DFT results

LuVGe [I4/mmm, #139]
functional: DFT-r2SCAN
enthalpy of formation: -0.67 eV/atom

Ta₄Mn₅CoAl₂(100) [Amm2, #38]
functional: DFT-r2SCAN
surface energy per unit area: 2.54 J m⁻²

antiperovskite La₃AlN [Pm3̄m, #221]
functional: DFT-r2SCAN
mass per unit volume: 5.73 g cm⁻³
E_coh: 4.92 eV/atom
density of states at the Fermi level: 0.459 per eV per atom

Al₃CO₂ [P2₁/c, #14]
functional: DFT-r2SCAN
atomic volume: 12.6 Å³ per atom

FePdF4 [P-3]
functional: r2SCAN+U
maximum magnetic moment on an individual atom: 4.08 μB
magnetization: 0.22 T
abs(P(EF)): 2 %
energy of the lowest non-ferromagnetic order relative to the ferromagnetic state: -97 meV per magnetic atom

ZrFe5Ge [Pmn21]
functional: DFT-r2SCAN
magnetic moment: 1.74 μ_B/atom

MnRhO2(SeO3) [P212121]
functional: r2SCAN+U+rVV10
mass per unit volume: 5.84 g cm⁻³
energy relative to competing phases: 29 meV atom⁻¹

TiO(NO3)2 [P21/m]
functional: r2SCAN+rVV10
calculated energy gap: 2.90 eV

MoF₅ [C2/m, #12]
functional: r2SCAN+U+rVV10
magnetic moment: 0.00 μ_B/atom

PtGe₂O₆ [P4₂/mnm, #136], spin polarisation off
functional: DFT-r2SCAN
atomic volume: 9.8 Å³ per atom

Sr5Fe3F19 [Cc]
functional: r2SCAN+U
remark: the magnetic order is undecided
maximum magnetic moment on an individual atom: 4.09 μB
magnetization: 0.00 T
energy of the lowest non-ferromagnetic order relative to the ferromagnetic state: -8 meV per magnetic atom

CaSO4 [I-4]
functional: DFT-r2SCAN
enthalpy of formation: -2.22 eV/atom
expt.: CaSO4 (anhydrite, Cmcm): formation enthalpy = -342.4 kcal/mol (298 K)

Li3Ba2SrBi3 [P63/mcm]
functional: r2SCAN+rVV10
atomic volume: 31.8 Å³ per atom

SnTeS4 [P2/m]
functional: r2SCAN+rVV10
bulk modulus K: 33 GPa

SrTa₂H₆ [Cc, #9]
functional: DFT-r2SCAN
bulk modulus K: 103 GPa

VGaSi2 [C2]
functional: DFT-r2SCAN
atomic volume: 14.2 Å³ per atom